Simulation summary

* W₃Se₃S₂Te (No. 8): HSE06+D3 mixing energy relative to W₃S₅Te and W₃Se₅Te in the Cm structure 5.828 meV per atom